r2SCAN+rVV10 gives an O atom (bonded to C, and to Zn of the surface) of intact adsorbed acetic acid on hydroxylated wz-ZnO(0001) (5.6 μ-OH nm⁻²) (areal coverage of 0.92 per square nanometer) (remark: the slab has an unscreened polarization field; at best metastable, as a reacted form is lower; a bond of the surface opens) a bond length O-C of 1.32 Å, a bond length O-Zn (to the surface) of 1.93 Å and a height above the adsorbate-free surface's top heavy atom of 0.6 Å.
r2SCAN+rVV10 predicts that an O atom (in C4H12HfO4; bonded to C and Hf; one of 2 alike) of reacted Hf(OMe)4 (turned into C4H12FHfO4 (with F from the slab, on Si)) on β-Si3N4(0001) with 6.0 F and 6.0 NH per nm² (areal coverage of 0.67 per square nanometer) (remark: other products may be lower) has a bond length O-C of 1.39 Å, a bond length O-Hf of 1.94 Å and a height above the adsorbate-free surface's top heavy atom of 2.8 Å.
r2SCAN+rVV10 predicts that an O atom (bonded to C and Si) of intact adsorbed Si(OEt)4 on clean RuAl(110) slab (areal coverage of 1.00 per square nanometer) (remark: at best metastable, as a reacted form is lower) has a bond length O-C of 1.42 Å, a bond length O-Si of 1.66 Å and a height above the adsorbate-free surface's top heavy atom of 3.5 Å.
r²SCAN gives a defect pair of gallium at the silicon position and oxygen in an interstitial position in 4H-SiC (4H structure, net charge +1, Cs-symmetric geometry) a bond length O-C (at the defect) of 1.307 Å and a net spin moment of 0 μB.
r2SCAN+rVV10 gives an O atom (in C5H8O2; bonded to C, and to Si of the surface; accepting an H bond from O) of reacted acetylacetone (enol) (inserted into a surface Si-Si bond) on NH2- and H-passivated Si(100)-2×1 (one of each per dimer, NH2 lining one side of the row and H the other) (areal coverage of 0.85 per square nanometer) (remark: other products may be lower) a bond length O-C of 1.44 Å, a bond length O-Si (to the surface) of 1.67 Å, a hydrogen-bond length from H to its acceptor (accepted from O) of 1.78 Å and a height above the adsorbate-free surface's top heavy atom of -0.3 Å.
r2SCAN+rVV10 predicts that an O atom (in C2H5O; bonded to C, and to 3 Ru of the surface) of reacted MeCHO (turned into C2H5O (with H from the slab, on Ru)) on Ru(0001), with a full layer of H in fcc hollows (coverage 0.99 per nm²) (remark: other products may be lower) has a bond length O-C of 1.43 Å, a shortest bond length O-Ru (to the surface) of 2.12 Å, a longest bond length O-Ru (to the surface) of 2.14 Å and a height above the adsorbate-free surface's top heavy atom of 1.5 Å.
r2SCAN+rVV10 gives an O atom (in C5H10O2; bonded to C, and to Si of the surface) of reacted tBuCOOH (turned into C6H13O2 (with CH3 from the slab, on Si)) on CH3-terminated amorphous SiO2 (4.1 Si-CH3 nm⁻²) (areal coverage of 0.69 per square nanometer) (remark: one small patch, and a learned potential made the glass; other products may be lower) a bond length O-C of 1.43 Å, a bond length O-Si (to the surface) of 1.63 Å and a height above the adsorbate-free surface's top heavy atom of -0.9 Å.
r2SCAN+rVV10 predicts that an O atom (bonded to C and Hf; accepting an H bond from O; one of 4 alike) of intact adsorbed Hf(OEt)4 on hydroxylated α-Al2O3(0001) surface with 15.3 bridging OH groups per nm² (areal coverage of 0.73 per square nanometer) has a bond length O-C of 1.41 Å, a bond length O-Hf of 1.97 Å, a hydrogen-bond length from H to its acceptor (accepted from O) of 1.84 Å and a height above the adsorbate-free surface's top heavy atom of 2.3 Å.
r2SCAN+rVV10 predicts that an O atom (bonded to C; accepting an H bond from O) of intact adsorbed CO2 on amorphous InGaZnO4 with 6.9 OH groups/nm² (areal coverage of 0.86 per square nanometer) (remark: one small patch, and a learned potential made the glass; the surface is metastable, as it has a lower form; at best metastable, as a reacted form is lower; a bond of the surface opens) has a bond length O-C of 1.22 Å, a hydrogen-bond length from H to its acceptor (accepted from O) of 1.78 Å and a height above the adsorbate-free surface's top heavy atom of 1.4 Å.
r2SCAN+rVV10 predicts that an O atom (in C8H8O2Ru; bonded to C, and to Hf of the surface) of the adsorbed product of the step Ru(chd)(CO)3 → Ru(chd)(CO)2* + CO (chd = 1,3-cyclohexadiene) on (-111)-oriented monoclinic HfO2 after surface hydroxylation (2.3 × 10¹⁴ terminal and 2.3 × 10¹⁴ bridging OH groups/cm²) (areal coverage of 0.76 per square nanometer) (remark: the product may have lower forms) has a bond length O-C of 1.18 Å, a bond length O-Hf (to the surface) of 2.41 Å and a height above the adsorbate-free surface's top heavy atom of 0.8 Å.
r2SCAN+rVV10 gives an O atom (in C5H7O; bonded to C, and to Ta of the surface) of reacted acetylacetone (enol) (split into C5H7O (on Ta) and OH (on Ta)) on distorted, bare (100) slab of cubic TaN (areal coverage of 0.65 per square nanometer) (remark: the thin slab distorts; the surface is metastable, as it has a lower form; other products may be lower) a bond length O-C of 1.30 Å, a bond length O-Ta (to the surface) of 2.01 Å and a height above the adsorbate-free surface's top heavy atom of 1.5 Å.
r2SCAN+rVV10 gives an O atom (bonded to C and Hf; one of 4 alike) of gaseous tetraethoxohafnium (Hf(OEt)4) (isolated molecular species) a bond length O-C of 1.40 Å and a bond length O-Hf of 1.92 Å.
r2SCAN+rVV10 gives an O atom (bonded to C, and to Ir of the surface) of intact adsorbed CoCp(CO)2 on bare Ir(111) surface (areal coverage of 0.98 per square nanometer) (remark: partly dissociated, with a bond stretched by over 18%; at best metastable, as a reacted form is lower) a bond length O-C of 1.27 Å, a bond length O-Ir (to the surface) of 2.19 Å and a height above the adsorbate-free surface's top heavy atom of 2.1 Å.
r2SCAN+rVV10 predicts that an O atom (in CO; bonded to C) of reacted COS (split into CO (on Co) and S (on Co and Si)) on (111)-oriented CoSi2 with a bare surface ending in the atomic planes Si, Co, Si (areal coverage of 0.91 per square nanometer) (remark: other products may be lower) has a bond length O-C of 1.15 Å and a height above the adsorbate-free surface's top heavy atom of 2.6 Å.
r2SCAN+rVV10 gives an O atom (in C5MoO5; bonded to C; one of 5 alike) of the adsorbed product of the step Mo(CO)6 → Mo(CO)5* + CO* on bare Al(111) surface (areal coverage of 0.91 per square nanometer) (remark: the product may have lower forms) a bond length O-C of 1.15 Å and a height above the adsorbate-free surface's top heavy atom of 3.2 Å.
r2SCAN+rVV10 gives an O atom (bonded to C, and to Co of the surface; one of 3 alike) of intact adsorbed Mo(CO)6 on bare Co(0001) (coverage 1.19 per nm²) (remark: at best metastable, as a reacted form is lower) a bond length O-C of 1.23 Å, a bond length O-Co (to the surface) of 2.09 Å and a height above the adsorbate-free surface's top heavy atom of 2.1 Å.
r2SCAN+rVV10 gives an O atom (bonded to C and Hf, and to Ti of the surface; one of 4 alike) of intact adsorbed Hf(OMe)4 on bare TiN(100) (coverage 0.86 per nm²) a bond length O-C of 1.41 Å, a bond length O-Hf of 2.06 Å, a bond length O-Ti (to the surface) of 2.21 Å and a height above the adsorbate-free surface's top heavy atom of 2.1 Å.
r2SCAN+rVV10 gives an O atom (in C2H3O2; bonded to C, and to Y of the surface) of reacted acetic acid (split into C2H3O2 (on Y) and H (on O)) on Y2O3(111) (bixbyite, clean surface) (areal coverage of 0.52 per square nanometer) (remark: other products may be lower) a bond length O-C of 1.25 Å, a bond length O-Y (to the surface) of 2.37 Å and a height above the adsorbate-free surface's top heavy atom of 1.1 Å.
r2SCAN+rVV10 gives an O atom (in C5MoO5; bonded to C, and to Mo of the surface) of the adsorbed product of the step Mo(CO)6 → Mo(CO)5* + CO* on bare Mo(110) surface (areal coverage of 0.89 per square nanometer) (remark: the product may have lower forms) a bond length O-C of 1.28 Å, a bond length O-Mo (to the surface) of 2.09 Å and a height above the adsorbate-free surface's top heavy atom of 2.2 Å.
r2SCAN+rVV10 predicts that an O atom (bonded to C; accepting an H bond from O) of gaseous trifluoroacetylacetone (enol) (Htfac) (isolated molecular species) has a bond length O-C of 1.24 Å and a hydrogen-bond length from H to its acceptor (accepted from O) of 1.55 Å.
r2SCAN+rVV10 gives an O atom (in C10H10Co2O4; bonded to C, and to Rh of the surface) of reacted dicobalt hexacarbonyl tert-butylacetylene (split into C10H10Co2O4 (on Rh) and 2 × CO (on Rh)) on bare Rh(111) surface (areal coverage of 1.01 per square nanometer) (remark: other products may be lower) a bond length O-C of 1.22 Å, a bond length O-Rh (to the surface) of 2.22 Å and a height above the adsorbate-free surface's top heavy atom of 2.2 Å.